Task: estimate the HSE06 result for Zn interstitial near the interface of noncrystalline SiO2 on noncrystalline InGaZnO4 (model 2) (6.6 Å into the amorphous InGaZnO4 from interface 2, bonded to 4 O at charge +2, Fermi level at the VBM of amorphous InGaZnO4, against hcp Zn) (remark: one site in one model; includes a wider rearrangement of the stack; the defect moves or rebonds away from this site; not converged with the cell's size; a hybrid's energy for a metal is a doubtful reference; not checked against measurements).
Answer: ΔH_f (q = +2) -5.42 eV

Task: estimate the r²SCAN ΔSCF on r²SCAN+rVV10 geometries result for an O atom (in C8H18HfO2; bonded to C and Hf) of the adsorbed product of the step O-H* + O-Hf(OtBu)3* → (O)2Hf(OtBu)2* + tBuOH (earlier: Hf(OtBu)4 binds at O-H and loses OtBu as tBuOH) on monoclinic HfO2(-111) hydroxylated to 2.3 bridged and 2.3 terminal OH groups/nm² (θ = 0.76 nm⁻²) (remark: not checked against measurements; the product may have lower forms).
Answer: core-level O 1s binding-energy shift (relative to O bonded to C and Hf in gaseous Hf(OtBu)4) -0.17 eV, initial-state part of the O 1s shift (relative to O bonded to C and Hf in gaseous Hf(OtBu)4) 0.74 eV and final-state (screening) part of the O 1s shift (relative to O bonded to C and Hf in gaseous Hf(OtBu)4) -0.91 eV